First-principles data

Formula & Symmetry & Case & Method & Remark & Result \\
\hline
PdNiO2 & No. 166 & - & PBEsol+SOC & - & DOS within ~0.2 eV of EF 0.636 states/eV per atom \\
K2TlVSe4 & No. 121 & +2% uniaxial strain along [001] & HSE06 hybrid DFT & - & unit-cell edge length a 7.992 angstrom; lattice parameter c 7.953 angstrom; theoretical density 4.246 g/cm3; average distance from each atom to its closest neighbor 2.644 angstrom; shortest bond length from K to its first coordination sphere 3.303 angstrom; longest K bond length in the first coordination shell 3.303 angstrom \\
L12 CrNi3 & - & +1% uniaxial strain along [001] & MEAM (force field) & - & mean atomic volume 11 Å3/atom \\
TaZr3Mo3Al & No. 146 & - & DFT (PBEsol) & - & mean atomic volume 18 Å3/atom \\
WNb2Si2 & No. 127 & - & DFT (PBEsol) & - & lowest optical phonon frequency at Γ (imaginary shown as negative) 112.7 cm⁻¹; phonon-limited basal-plane resistivity at 300 K 30.59 μΩ·cm; 300 K lattice-scattering resistivity along c 56.52 μΩ·cm; λep 0.553; average distance an electron travels between collisions at 300 K 3.965 nm \\
TiNi2Ga & P4/mmm & - & vdW-DF-C09 & - & DOS within ~0.2 eV of EF 0.764 states/eV per atom; mean Fermi speed 2.711 10⁵ m/s \\
YSn3Sb4 & Pm-3m & - & vdW-DF2 & doubtful & arithmetic mean of the Voigt and Reuss shear moduli 13.63 GPa; E_Hill 36.65 GPa; Poisson's ratio (Hill) 0.344 \\
Zn4CuSi & No. 123 & - & HSE06 hybrid DFT & - & DOS within ~0.2 eV of EF 0.234 states/eV per atom \\
ordered InAs0.25P0.25Sb0.5 & No. 8 & +2.4% shear strain between [010] and [100] & r2SCAN0 & - & strain energy Es 1.273 meV/atom; σ_shear 0.562 GPa \\
BaCa2F6 & No. 71 & - & r2SCAN meta-GGA & without LO-TO splitting & top zone-centre optical mode 373 cm⁻¹ \\
FeBe3 & No. 123 & +0.8% uniaxial strain along [110] & DFT (PBEsol) & not the ground state & magnetic moment per atom 0.0 μ_B/atom \\
ordered AuBr1.5Cl0.5 & No. 6 & - & r2SCAN+D3(BJ) & - & unit-cell edge length a 6.834 angstrom; unit-cell parameter b 3.701 angstrom; lattice parameter c 7.333 angstrom; theoretical density 6.610 g/cm3; average distance from each atom to its closest neighbor 2.525 angstrom; conventional-cell β 115.0 ° \\